First-principles data

trigonal In₇TlN₈ (112̄0) (space group No. 156) was studied in r2SCAN+rVV10, where its surface energy γ equals 1.64 J/m².

Within r2SCAN meta-GGA, hexagonal FeScGe (space group No. 189) is found to have a formation energy from the elements of -0.57 eV atom⁻¹.

rhombohedral ordered LaAs₀.₅P₀.₅ (space group No. 166) was studied in r2SCAN+rVV10, where its net magnetic moment μ equals 0.00 μB per atom.

Within r2SCAN meta-GGA, rhombohedral NbKO₂ (112̄0) (space group No. 160) is found to have a surface energy γ of 0.90 J/m².

tetragonal Al₈Ga₂As₅P₅ (space group No. 115) was studied in HSE06 hybrid DFT, where its formation energy from the elements equals -0.64 eV atom⁻¹.

tetragonal AlAuNi (110) (space group No. 129) (spin polarization neglected) was studied in r2SCAN+rVV10, where its vacuum work function equals 4.89 eV.

orthorhombic CrCuO₄ (space group No. 74) was studied in r2SCAN+U+rVV10, where its bulk elastic modulus equals 71 GPa.

Within r2SCAN meta-GGA, monoclinic Zr₃La₂N₆ (space group No. 12) is found to have a net magnetic moment μ of 0.00 μB per atom.

Within r2SCAN meta-GGA, a neutral Rh-site vacancy in tetragonal AgRhGd₂ (space group No. 123) (Rh-rich conditions) is found to have a ΔEf of 1.76 eV.

Within DFT (PBEsol), tetragonal Os₅Ta₂GeB₂ (311) (space group No. 127) is found to have a vacuum work function of 4.91 eV.

Within r2SCAN meta-GGA, the (001) surface of TiTa2Bi (space group P4/nmm) (remark: on (001), next to Bi) is found to have a r2SCAN E_act for surface dissociation of H₂O (gas-phase initial state) of 2.73 eV, a r2SCAN H₂O* dissociation barrier of 2.84 eV, a r2SCAN transition-state energy for H₂O dissociation of 2.73 eV and a r2SCAN dissociative adsorption energy of H₂O (adjacent fragments) of 2.69 eV.

monoclinic Ho₂Te₄O₁₁ (space group No. 15) was studied in HSE06 hybrid DFT (remark: 4f levels left out), where its computed energy band gap equals 4.62 eV.

Within HSE06 hybrid DFT, orthorhombic Hf₂Tb₂O₇ (space group No. 40) (remark: 4f levels left out) is found to have a computed energy band gap of 5.54 eV.

Within r2SCAN+rVV10, hexagonal Ca₅As₃ (0001) (space group No. 193) is found to have a surface energy γ of 0.75 J/m².

tetragonal Ga₂Ni₁₂CoSb (112) (space group No. 139) was studied in r2SCAN meta-GGA, where its surface energy γ equals 2.06 J/m².

Ba3HgMn4(SO4)8 (space group P1) was studied in r2SCAN+U, where its formation energy from the elements equals -2.01 eV atom⁻¹.

As measured, CsNO3 (II, P31) has a formation enthalpy of -494.2 kJ/mol (298 K). Within HSEsol, rhombohedral CsNO₃ (space group No. 160) is found to have a formation energy from the elements of -1.07 eV atom⁻¹.

trigonal VNb₁₀TiB₂₄ (space group No. 164) was studied in r2SCAN meta-GGA, where its bulk elastic modulus equals 283 GPa.

H in an interstitial position in monoclinic Te₂S (space group No. 5) was studied in the study of a defect in HSE06 (with r2SCAN+rVV10's lattice and size correction), where its donor level below the CBM (HSE06) equals 0.33 eV, its defect acceptor ionization energy EA − EV calculated with HSE06 equals 1.02 eV, its HSE06 trap depth of the deepest defect level, relative to the nearest band edge equals 0.33 eV and its HSE06 formation energy of H_i⁺ at the VBM (H₂ gas reference) equals 0.64 eV.

orthorhombic Bi₃Ba₆O (space group No. 36) was studied in r2SCAN+rVV10, where its bulk elastic modulus equals 23 GPa.

Pt4CdGa4Si3 (space group R3m) was studied in r2SCAN meta-GGA, where its net magnetic moment μ equals 0.00 μB per atom.

Within r2SCAN+rVV10, Cu3S8 (space group R-3) is found to have a formation energy from the elements of -0.10 eV atom⁻¹.

orthorhombic AgCuNb (space group No. 67) was studied in r2SCAN meta-GGA, where its V/N equals 15.7 Å³ per atom.

ZrInAl2 (space group P4/mmm) was studied in r2SCAN meta-GGA, where its formation energy from the elements equals -0.36 eV atom⁻¹.

tetragonal Ni₇Si (space group No. 123) was studied in r2SCAN meta-GGA, where its root-mean-square Fermi speed ⟨v_F²⟩^(1/2) equals 2.38 10⁵ m/s, its a-axis plasma frequency equals 3.77 eV, its ħω_p,b equals 3.77 eV and its plasma frequency ωp along c equals 2.64 eV.

Within DFT (PBEsol), monoclinic NbMg₂Na₃O₆ (space group No. 12) is found to have a bulk elastic modulus of 105 GPa.

tetragonal ZnCN₂ (space group No. 122) was studied in r2SCAN meta-GGA, where its bulk elastic modulus equals 79 GPa.

Within r2SCAN+rVV10, trigonal Bi₁₄GeTcAs₈S₁₂ (space group No. 156) is found to have a V/N of 25.8 Å³ per atom.

rhombohedral MoSm₆O₁₂ (space group No. 148) was studied in HSE06 hybrid DFT (remark: 4f levels left out), where its computed minimum direct band gap equals 3.53 eV.

Within RPBE, the (110) surface of ScRu2Sn (space group Fm-3m) (remark: on (110), next to Ru and Sc) is found to have a dissociative adsorption barrier of gas-phase N₂ (RPBE) of 1.02 eV, a ΔE‡(N₂* dissociation, RPBE) of 2.02 eV, a transition-state energy ETS for dissociative adsorption of N₂ with the RPBE functional of 1.02 eV and a RPBE dissociative adsorption energy of N₂ (adjacent fragments) of 0.68 eV.

Within r2SCAN meta-GGA, triclinic YLuCs₂Si₂S₈ (space group No. 1) is found to have a ρ of 3.71 g/cm³, a formation energy with respect to competing phases of 0 meV per atom and an energy of cohesion of 4.70 eV atom⁻¹.

triclinic MgRb₂S₃ (space group No. 2) was studied in HSE06 hybrid DFT, where its computed energy band gap equals 3.33 eV.